Formula  Space group  Method  Result
HfO4Se  C2/c  r²SCAN+D4  bulk modulus B 33 GPa
InPb2Ba4TlO12  R-3  r²SCAN+rVV10  ΔEf -1.9 eV per atom
P-phase NaNbO3  Pbcm  a symmetry test for piezoelectricity  maximum electromechanical coupling coefficient k_t² 0.0 %; maximum longitudinal piezoelectric coefficient d33 0.0 pC/N; magnitude of the longitudinal piezoelectric coefficient d33 along c 0.0 pC/N; highest longitudinal piezoelectric stress constant 0.00 C/m2; maximum effective transverse piezoelectric coefficient e31,f 0.00 C/m2; piezoelectric voltage coefficient g33 along the direction of its maximum 0.0 mV m/N
LiSrPO4 (lithium strontium phosphate)  P31c  DFT (r2SCAN)  density 3.57 g/cm3; atomisation energy per atom 5.52 eV per atom